Simulation summary

adsorbate-free β-Si3N4(0001), surface Si atom (bonded to 3 N, and to N of the adsorbate; 0.3 Å below the adsorbate-free surface's top heavy atom; one of 3 alike) beside intact adsorbed ZrCp(NMe2)3, coverage 0.67 per nm²; r2SCAN+rVV10 (remark: the surface is metastable, as it has a lower form; partly dissociated, with a bond stretched by over 18%); smallest bond length d(Si–N): 1.69 angstrom; longest Si–N bond: 1.78 angstrom; substrate–adsorbate bond distance d(Si–N): 1.78 angstrom